Calculated properties

Q: What does PET-OMAD-S (machine-learned potential) give for Mg4PbSi (P4/mmm)?
A: The bulk modulus B_0 is 45 GPa.

Q: What does PBEsol give for wurtzite BN (P = 2.5 GPa)?
A: The bulk modulus B_0 is 395 GPa.
Experimentally, BN (wurtzite, P63mc) at ambient pressure has a bulk modulus of 400 GPa (300 K).